DFT results

With r2SCAN, we obtain for a (010) slab of Ni2B [Pnma] (no spin) a surface energy of 2.50 J/m^2.
With r2SCAN, we obtain for a (0001) slab of Ga2ZnLa3 [P-3m1] a surface energy of 0.91 J/m^2.
With r2SCAN, we obtain for the (111) surface of Y12Ni6Zn [Im-3] a surface energy of 1.13 J/m^2.
Calculations on the (110) surface of AgCuCdSiTe4 [I-4] with r2SCAN+rVV10 (remark: perhaps lowered by a distortion) yield a surface energy of 0.54 J/m^2.
With r2SCAN, we obtain for a (001) slab of Ti5ScZn3Li3O16 [P2_1] a surface energy of 1.03 J/m^2.
With r2SCAN, we obtain for a (101) slab of ZnPtSr [Pnma] a surface energy of 0.66 J/m^2.
Calculations on the (010) surface of CaCu2SiSeS3 [Cm] with r2SCAN yield a surface energy of 0.59 J/m^2.
Calculations on a (101) slab of TiMnNaTe4 [Pm] with r2SCAN yield a surface energy of 0.23 J/m^2.
Calculations on the (001) surface of NaAl6Sb7Te8Cl24 [P1] with r2SCAN+rVV10 yield a surface energy of 0.16 J/m^2.
With r2SCAN, we obtain for the (100) surface of Ag2InGaO4 [P2/m] a surface energy of 0.82 J/m^2.
With r2SCAN+rVV10, we obtain for a (110) slab of Ge4TeSe3 [Pmn2_1] a surface energy of 0.34 J/m^2.
Calculations on a (023) slab of Sn2Fe13 [P-1] with r2SCAN yield a surface energy of 1.90 J/m^2.
Calculations on a (101) slab of Zn2SiO4 phase II with r2SCAN yield a surface energy of 1.15 J/m^2.
With r2SCAN, we obtain for a (10-10) slab of VTiGeC [P6_3mc] a surface energy of 1.76 J/m^2.
With r2SCAN+rVV10, we obtain for the (131) surface of Rb2Zn3SiP4 [C222] (remark: may be polar) a surface energy of 0.53 J/m^2.
With r2SCAN+rVV10, we obtain for a (210) slab of anticotunnite Na2S a surface energy of 0.56 J/m^2.
Calculations on a (105) slab of BiLa3O2 [I4/mmm] with r2SCAN yield a surface energy of 0.71 J/m^2.
With r2SCAN, we obtain for a (114) slab of Mo3Ta [Immm] a surface energy of 3.28 J/m^2.
With r2SCAN+rVV10, we obtain for a (10-13) slab of CsScS2O8 [P-3m1] a surface energy of 0.50 J/m^2.
With r2SCAN, we obtain for a (010) slab of AlIr3Sc2 [Cmmm] a surface energy of 2.10 J/m^2.
Calculations on a (010) slab of Th3CaP4 [Cmmm] with r2SCAN+rVV10 yield a surface energy of 1.01 J/m^2.
Calculations on a (211) slab of InScS3 [I4_1/amd] with r2SCAN (remark: may be polar) yield a surface energy of 0.58 J/m^2.
With r2SCAN, we obtain for the (100) surface of Zn2PN3 [Cmc21] a surface energy of 1.40 J/m^2.
With r2SCAN, we obtain for the (11-22) surface of YGa2 [P6/mmm] a surface energy of 1.25 J/m^2.